At the r²SCAN+D3(BJ) level, a neutral vacancy on the O sublattice (VO) (site 4 of 4) in sodium orthotitanate (Na<sub>4</sub>TiO<sub>4</sub>) (No. 2) (relative to the pure elements, supercell of 36 atoms) shows a defect formation energy of 6.0 eV.